Simulation summary

1. BiIn3Ag12 (Im-3m, #229), uniaxial strain ε = -3.6% along [001]: MS1 (remark: doubtful: the k-mesh, or the interpolation on it, may be too coarse) density of states within about 0.4 eV of the Fermi level 0.297 states/eV per atom
2. Zr4N3O (Cmmm, #65): SOGGA volume 11.7 Å³ per atom
3. Pb3MgS3Se (Pmmm, #47): PBEsol volume 24.6 Å³ per atom
4. Cu2CeLaGe2 (P-6m2, #187): PBEsol+SOC magnetic moment 0.14 μB per atom
5. CO2 (R-3m), at 1.5 GPa: DD-PBE0 extinction coefficient at 589 nm 0.000, extinction coefficient at 193 nm 0.000
6. In9Zn3SrBa2 (Fmm2, #42): PET-MAD-S 1.6 (machine-learned potential) lowest optical phonon at the zone centre (negative if imaginary) 48.69 cm⁻¹
7. C3H7PO2 (P-1, #2): rVV10 volume 10.1 Å³ per atom
8. SO2 (Aea2, #41): HSE06+D3 electron effective mass 2.77 electron masses